First-principles data

Q: What does WC give for RuAl2 in I4/mmm (+2% uniaxial strain along [110])?
A: The atomic volume is 14.0 Å³/atom.

Task: estimate the DFT (PBEsol) result for the indium vanadium fluoride In2VF6 in C2/m (AFM, alternating (110) planes).
Answer: maximum atom-resolved spin moment 1.022 Bohr magnetons and energy relative to the solution obtained from ferromagnetic initial spins -15.51 meV per V atom

Task: estimate the DFT (LDA) result for the Co-Ni compound Co2Ni7 in P-31m.
Answer: net magnetic moment μ 0.85 Bohr magnetons per atom

Q: What does BLYP give for SrNaSbCl6 in P312?
A: The G_VRH is 7.32 GPa, the Young's modulus (Voigt–Reuss–Hill average) is 19.77 GPa, the elastic modulus C11 is 36.28 GPa, the elastic modulus C12 is 21.89 GPa and the elastic modulus C13 is 16.26 GPa.